Calculated properties

Calculations on tetragonal Ba2S3 (110) [I41md] (4.2 Å film) with SevenNet-l3i5 (machine-learned potential) yield a surface energy γ of 0.24 J/m².